Simulation summary

[r2SCAN+rVV10 on r2SCAN geometries] an extra Ru atom in organosilicate glass (SiCOH) with CH2 as a quarter of its bridges, Fermi level at mid-gap (remark: not checked against measurements; the glass is a bond-switching model): lowest-energy charge state = 0.00 e